Computed values

| crystal | space group | theory | remark | ΔE_f [eV per atom] |
|---|---|---|---|---|
| trigonal intermetallic Cu2Au7 | P-31m, No. 162 | PET-OMat-S (machine-learned potential) | - | -0.01 |
| HfPtSSe3 | P3m1 | DFT (r2SCAN) | doubtful: it includes the strain energy of another functional's geometry | -1.07 |
| rhombohedral ScBN2 | R3m, No. 160 | LAK | doubtful: it includes the strain energy of another functional's geometry | -0.78 |
| orthorhombic Ta3MoGeP3 | Amm2, No. 38 | r²SCAN-L | doubtful: it includes the strain energy of another functional's geometry | -0.64 |
| cubic CaAu4Sb (calcium gold antimonide) | F-43m, No. 216 | PET-OMat-S (machine-learned potential) | - | -0.41 |
| monoclinic RuGe2 (ruthenium germanide) | C2/m, No. 12 | r²SCAN+rVV10 | - | -0.25 |
| Cd3S2Se | Immm | DFT-LDA | - | -0.54 |
| laitakarite (Bi4Se2S) | - | HSE06+D3(BJ) | - | -0.31 |
| rhombohedral intermetallic RuNiSn4 | R-3m, No. 166 | BEEF-vdW | - | -0.09 |
| orthorhombic ordered Cd0.5Zn0.5S | Pmn21, No. 31 | DFT (r2SCAN) | - | -0.90 |
| monoclinic SrY2F8 (strontium yttrium fluoride) | C2/m, No. 12 | optB86b-vdW | doubtful: it includes the strain energy of another functional's geometry | -4.27 |
| cubic YScF6 (yttrium scandium fluoride) | Fm-3m, No. 225 | DFT (r2SCAN) | - | -4.34 |